First-principles data

[TM] CuRh4 (I4/mmm, No. 139): mean density of states in a window of roughly ±0.4 eV centred on EF = 1.319 states/eV per atom
[r2SCAN] Re4TaTi (F-43m, No. 216): mean density of states in a window of roughly ±0.4 eV centred on EF = 1.061 states/eV per atom
[r2SCAN] Pd5Ni5Fe2 (Pmmm, No. 47), m/n superlattice, m = 1, n = 1: mean density of states in a window of roughly ±0.4 eV centred on EF = 0.777 states/eV per atom, DOS spin polarization near EF = -64.73 %, largest on-site spin moment = 3.396 Bohr magnetons
[PBEsol] RuC2 (Pmmn, No. 59): mean density of states in a window of roughly ±0.4 eV centred on EF = 0.497 states/eV per atom
[HSE06] AuCdTi2 (P4mm, No. 99), m/n superlattice, m = 1, n = 1 (remark: doubtful: the average over energy may be far from the value at the Fermi level itself, and can even change the other way): mean density of states in a window of roughly ±0.4 eV centred on EF = 0.407 states/eV per atom
[PBEsol] Pt2CoFe3 (P2/m, No. 10): mean density of states in a window of roughly ±0.4 eV centred on EF = 0.772 states/eV per atom, DOS spin polarization near EF = -29.92 %, largest on-site spin moment = 2.780 Bohr magnetons
[AM05] ZnPbSbF (P4/nmm, No. 129): mean density of states in a window of roughly ±0.4 eV centred on EF = 0.176 states/eV per atom
[SCAN] Cd2NaKSb2 (P-3m1, No. 164): mean density of states in a window of roughly ±0.4 eV centred on EF = 0.087 states/eV per atom
[HSE06] Sn2Co2Cu2AuAg (Pmmm, No. 47), m/n superlattice, m = 1, n = 1: mean density of states in a window of roughly ±0.4 eV centred on EF = 0.390 states/eV per atom
[r2SCAN] Pd3Ni3Co2Fe2 (Pm, No. 6), m/n superlattice, m = 1, n = 1: mean density of states in a window of roughly ±0.4 eV centred on EF = 0.885 states/eV per atom, DOS spin polarization near EF = -69.11 %, largest on-site spin moment = 2.999 Bohr magnetons
[AM05] Co2TiP2 (P-3m1, No. 164) (remark: doubtful: the average over energy may be far from the value at the Fermi level itself, and can even change the other way): mean density of states in a window of roughly ±0.4 eV centred on EF = 0.741 states/eV per atom
[PBEsol] LaZnAlGaGe (P4mm), 2 + 2 superlattice: mean density of states in a window of roughly ±0.4 eV centred on EF = 0.445 states/eV per atom
[LDA] germanium(IV) selenide (GeSe2) (P4_2/nmc, No. 137): mean density of states in a window of roughly ±0.4 eV centred on EF = 0.188 states/eV per atom
[HSEsol] Fe2Mn2Sc4Si3Ge (Pm, No. 6), m/n superlattice, m = 4, n = 4: mean density of states in a window of roughly ±0.4 eV centred on EF = 0.381 states/eV per atom, DOS spin polarization near EF = -42.06 %, largest on-site spin moment = 3.996 Bohr magnetons
[LDA] Hf2Ti2In2AlGa (Pmm2), 2 + 2 superlattice: mean density of states in a window of roughly ±0.4 eV centred on EF = 0.756 states/eV per atom
[r2SCAN] Pt5IrMo2 (Amm2, No. 38): mean density of states in a window of roughly ±0.4 eV centred on EF = 0.845 states/eV per atom
[BEEF-vdW] In2Au4BiSb (Amm2), 2 + 2 superlattice: mean density of states in a window of roughly ±0.4 eV centred on EF = 0.413 states/eV per atom
[vdW-DF-C09] PdHf4 (I4/mmm, No. 139): mean density of states in a window of roughly ±0.4 eV centred on EF = 1.019 states/eV per atom
[HSE06] Ga2Co2Sc (I4/mmm, No. 139): mean density of states in a window of roughly ±0.4 eV centred on EF = 0.433 states/eV per atom
[LDA] TiNbMoRu4Ag (P4mm), 2 + 2 superlattice: mean density of states in a window of roughly ±0.4 eV centred on EF = 0.600 states/eV per atom
[LDA] V2TaZrGe2 (P4mm, No. 99): mean density of states in a window of roughly ±0.4 eV centred on EF = 0.511 states/eV per atom
[PBEsol+SOC] Cu3CoCd2Mg2 (P4mm, No. 99), m/n superlattice, m = 1, n = 1: mean density of states in a window of roughly ±0.4 eV centred on EF = 0.496 states/eV per atom, largest on-site spin moment = 1.010 Bohr magnetons, largest magnitude of the atomic orbital moment μL = 0.112 Bohr magnetons
[LDA] ZnCo4Fe2Si (P4/mmm, No. 123), m/n superlattice, m = 1, n = 1: mean density of states in a window of roughly ±0.4 eV centred on EF = 0.719 states/eV per atom, DOS spin polarization near EF = -37.93 %, G_VRH = 102.4 GPa, Hill-averaged Young's modulus = 269.8 GPa, largest on-site spin moment = 2.679 Bohr magnetons, E_MAE (easy axis > 0) = -0.002 meV/atom
[HISS] Sc4RuCo (I422): mean density of states in a window of roughly ±0.4 eV centred on EF = 0.635 states/eV per atom